{"compound": "Cu₂HgSnSeS₃", "space_group": "Cm, #8", "system": "conduction-band electrons", "method": "r2SCAN with spin–orbit coupling", "remark": "The undoped crystal's own electrons and holes change the coefficient by 10 μV/K or more up to 10¹⁸ per cm³ at 300 K, up to 10¹⁹ at 600 K and up to 10¹⁹ at 900 K, and the second set's often at heavier doping and lower temperature too. Those values hang on the gap, and on giving electrons and holes the same relaxation time. r2SCAN usually makes a gap too narrow. HSE06 gives these bands a gap of 0.62 eV", "Seebeck coefficient at 300 K (doping 1e+18 per cm³) [μV/K]": -85, "Seebeck coefficient at 300 K (doping 1e+19 per cm³) [μV/K]": -64, "Seebeck coefficient at 300 K (doping 1e+20 per cm³) [μV/K]": -35}
{"compound": "scandium indium oxide ScInO₃", "space_group": "P6₃/mmc, #194", "system": "conduction-band electrons", "method": "r2SCAN with spin–orbit coupling", "Seebeck coefficient at 300 K (doping 1e+18 per cm³) [μV/K]": -347, "Seebeck coefficient at 300 K (doping 1e+19 per cm³) [μV/K]": -162, "Seebeck coefficient at 300 K (doping 1e+20 per cm³) [μV/K]": -48}
{"compound": "TiSnGeO₆", "space_group": "P-31c, #163", "system": "conduction-band electrons", "method": "r2SCAN with spin–orbit coupling", "Seebeck coefficient at 300 K (doping 1e+18 per cm³) [μV/K]": -556, "Seebeck coefficient at 300 K (doping 1e+19 per cm³) [μV/K]": -359, "Seebeck coefficient at 300 K (doping 1e+20 per cm³) [μV/K]": -174, "Seebeck coefficient at 300 K (doping 1e+21 per cm³) [μV/K]": -54}
{"compound": "CaCdPb intermetallic", "space_group": "P-62m, #189", "system": "conduction-band electrons", "method": "HSE06 with spin–orbit coupling", "Seebeck coefficient at 300 K (doping 1e+18 per cm³) [μV/K]": -29, "Seebeck coefficient at 300 K (doping 1e+19 per cm³) [μV/K]": -29, "Seebeck coefficient at 300 K (doping 1e+20 per cm³) [μV/K]": -26, "Seebeck coefficient at 300 K (doping 1e+21 per cm³) [μV/K]": -11}
{"compound": "cubic double perovskite Sr₂MgTeO₆", "system": "conduction-band electrons", "method": "r2SCAN with spin–orbit coupling", "Seebeck coefficient at 300 K (doping 1e+18 per cm³) [μV/K]": -376, "Seebeck coefficient at 300 K (doping 1e+19 per cm³) [μV/K]": -188, "Seebeck coefficient at 300 K (doping 1e+20 per cm³) [μV/K]": -56}
{"compound": "chalcopyrite CdSiAs₂", "system": "free holes", "method": "HSE06 with spin–orbit coupling", "Seebeck coefficient at 300 K (doping 1e+18 per cm³) [μV/K]": 352, "Seebeck coefficient at 300 K (doping 1e+19 per cm³) [μV/K]": 187, "Seebeck coefficient at 300 K (doping 1e+20 per cm³) [μV/K]": 101, "Seebeck coefficient at 300 K (doping 1e+21 per cm³) [μV/K]": 51}
{"compound": "barium titanium oxide BaTiO₃", "space_group": "C222₁, #20", "system": "free holes", "method": "r2SCAN with spin–orbit coupling", "Seebeck coefficient at 300 K (doping 1e+18 per cm³) [μV/K]": 598, "Seebeck coefficient at 300 K (doping 1e+19 per cm³) [μV/K]": 401, "Seebeck coefficient at 300 K (doping 1e+20 per cm³) [μV/K]": 214, "Seebeck coefficient at 300 K (doping 1e+21 per cm³) [μV/K]": 99}
{"compound": "Al₂SeS₂", "space_group": "I4₁md, #109", "system": "conduction-band electrons", "method": "r2SCAN with spin–orbit coupling", "Seebeck coefficient at 300 K (doping 1e+18 per cm³) [μV/K]": -373, "Seebeck coefficient at 300 K (doping 1e+19 per cm³) [μV/K]": -186, "Seebeck coefficient at 300 K (doping 1e+20 per cm³) [μV/K]": -56}